{"formula": "Ag2Au", "sg": "P63/mmc, No. 194", "case": "at 6 gigapascals", "xc": "PBEsol", "N(E) within ~0.2 eV of EF [states/eV per atom]": 0.250}
{"formula": "CaMoO3", "sg": "Pm-3m", "case": "at 20 GPa", "xc": "WC", "N(E) within ~0.2 eV of EF [states/eV per atom]": 0.311}
{"formula": "Pd4GeSi", "sg": "P-6m2, No. 187", "xc": "PBEsol", "N(E) within ~0.2 eV of EF [states/eV per atom]": 0.493}
{"formula": "Si2C3", "sg": "R3m, No. 160", "case": "at 3 gigapascals", "xc": "PBE", "N(E) within ~0.2 eV of EF [states/eV per atom]": 0.072}
{"formula": "Si5C3Ge2", "sg": "Imm2, No. 44", "case": "+3% [001] uniaxial strain", "xc": "LDA", "N(E) within ~0.2 eV of EF [states/eV per atom]": 0.149}
{"formula": "HfTaSi2", "sg": "Immm, No. 71", "xc": "r2SCAN", "N(E) within ~0.2 eV of EF [states/eV per atom]": 0.373, "mean Fermi velocity ⟨vF⟩ [10⁵ m/s]": 6.862}
{"formula": "WHfCN", "sg": "P4/mmm, No. 123", "xc": "MS2", "N(E) within ~0.2 eV of EF [states/eV per atom]": 0.499, "mean Fermi velocity ⟨vF⟩ [10⁵ m/s]": 6.392}
{"formula": "B2 YZn", "xc": "r2SCAN", "N(E) within ~0.2 eV of EF [states/eV per atom]": 0.911, "mean Fermi velocity ⟨vF⟩ [10⁵ m/s]": 3.816}
{"formula": "InPtZn", "sg": "Imma, No. 74", "case": "+2.4% [001] uniaxial strain", "xc": "PBEsol", "N(E) within ~0.2 eV of EF [states/eV per atom]": 0.322, "E(ε) − E(0) [meV per atom]": 2.304, "σ_uniaxial (tensile > 0) [GPa]": 1.851}
{"formula": "rock-salt NbC", "case": "biaxially strained by +0.8% in the (001) plane", "xc": "PBE+SOC", "N(E) within ~0.2 eV of EF [states/eV per atom]": 0.375, "mean Fermi velocity ⟨vF⟩ [10⁵ m/s]": 7.880}
{"formula": "AgAl4", "sg": "P-6m2, No. 187", "case": "biaxially strained by +1% in the (11-20) plane", "xc": "r²SCAN+D4", "N(E) within ~0.2 eV of EF [states/eV per atom]": 0.346}
{"formula": "Co2PtIrSi4", "sg": "Pm, No. 6", "xc": "SCAN", "N(E) within ~0.2 eV of EF [states/eV per atom]": 0.219}
{"formula": "HfSi2", "sg": "I4/mmm", "xc": "PBEsol", "N(E) within ~0.2 eV of EF [states/eV per atom]": 0.660, "mean Fermi velocity ⟨vF⟩ [10⁵ m/s]": 5.564, "ΔE relative to Cmcm [meV per atom]": 233.8}
{"formula": "B2 RuAl", "xc": "r2SCAN", "N(E) within ~0.2 eV of EF [states/eV per atom]": 0.749, "mean Fermi velocity ⟨vF⟩ [10⁵ m/s]": 5.861}
{"formula": "VSnSe4", "case": "sheet", "xc": "PBEsol", "remark": "doubtful", "N(E) within ~0.2 eV of EF [states/eV per atom]": 0.465, "spin polarisation near the Fermi level [%]": 45.98, "maximum site-projected spin moment [Bohr magnetons]": 0.822}
{"formula": "Zr2Ag", "sg": "I4/mmm, No. 139", "xc": "r2SCAN", "N(E) within ~0.2 eV of EF [states/eV per atom]": 0.531, "mean Fermi velocity ⟨vF⟩ [10⁵ m/s]": 4.369}
{"formula": "TiCoSi", "sg": "P-62m", "case": "-4.5% biaxial strain in the (0001) plane", "xc": "SCAN", "N(E) within ~0.2 eV of EF [states/eV per atom]": 0.484}
{"formula": "Ni2PdSn", "sg": "Fm-3m, No. 225", "xc": "LDA", "N(E) within ~0.2 eV of EF [states/eV per atom]": 0.553, "mean Fermi velocity ⟨vF⟩ [10⁵ m/s]": 6.023, "elastic stiffness c11 [GPa]": 196.8, "elastic stiffness c12 [GPa]": 203.8, "elastic stiffness c44 [GPa]": 103.9}
{"formula": "Pb2RuSnO6", "sg": "Pmm2, No. 25", "xc": "vdW-DF-cx", "N(E) within ~0.2 eV of EF [states/eV per atom]": 0.398, "spin polarisation near the Fermi level [%]": 7.28, "maximum site-projected spin moment [Bohr magnetons]": 0.859}
{"formula": "Hf5CN4", "sg": "I4/mmm, No. 139", "case": "-1.5% [110] uniaxial strain", "xc": "PBE", "N(E) within ~0.2 eV of EF [states/eV per atom]": 0.282, "E(ε) − E(0) [meV per atom]": 4.728, "σ_uniaxial (tensile > 0) [GPa]": -8.967}
{"formula": "Y2RuMnO6", "sg": "Fm-3m, No. 225", "xc": "PBE", "remark": "doubtful", "N(E) within ~0.2 eV of EF [states/eV per atom]": 0.259}
{"formula": "TiCrC2", "sg": "R-3m", "case": "+1.6% biaxial strain in the (11-20) plane", "xc": "LDA", "N(E) within ~0.2 eV of EF [states/eV per atom]": 0.490, "mean Fermi velocity ⟨vF⟩ [10⁵ m/s]": 2.780}
{"formula": "GdLaRu4Si4", "sg": "Cmmm", "xc": "PBEsol", "N(E) within ~0.2 eV of EF [states/eV per atom]": 0.525, "spin polarisation near the Fermi level [%]": -4.05, "maximum site-projected spin moment [Bohr magnetons]": 6.807}
{"formula": "Ni2PF", "sg": "P3m1, No. 156", "xc": "PBEsol", "N(E) within ~0.2 eV of EF [states/eV per atom]": 0.603, "mean Fermi velocity ⟨vF⟩ [10⁵ m/s]": 1.858}